Computed values

ScGeBiTe4, sheet, +1.5% biaxial strain in its plane by r²SCAN (remark: doubtful) -> electron affinity 5.1 eV
GeSSe, two-dimensional (2D) nanosheet, lattice fixed to that of SnSSe by r²SCAN (remark: doubtful) -> electron affinity 6.2 eV